First-principles data

r2SCAN+rVV10 gives an N atom (bonded to 2 C and Hf, and to Ti of the surface; one of 2 alike) of intact adsorbed Hf(NMe2)4 on hydroxyl-covered anatase TiO2(001) with a terminal OH density of 4.7 × 10¹⁴ cm⁻² (coverage 0.78 per nm²) (remark: the real surface's full reconstruction is left out; at best metastable, as a reacted form is lower) a d_min(N–C) of 1.47 Å, a length of the longest nitrogen–carbon bond of 1.48 Å, a d_N-Hf of 2.31 Å, a nitrogen–titanium bond distance to the surface of 2.11 Å and a height along the surface normal, measured from the adsorbate-free slab's topmost heavy atom of 0.6 Å.